First-principles data

SiO2 (silicon dioxide) in C2, no. 5, -3% [010] uniaxial strain, lateral dimensions fixed by DFT (PBEsol) -> electron effective mass 0.59 m0 [experiment: SiO2 (amorphous): electron mass = 0.5 m_e (film, tunnelling effective mass, thermally grown thin oxide, Fowler-Nordheim tunnelling)]
SnZrGe2Se8 in Pmm2, no. 25, under an applied pressure of 8 GPa by PBE+D3(BJ) -> near-Fermi-level density of states (DOS, window half-width ≈ 0.4 eV) 0.415 states/eV per atom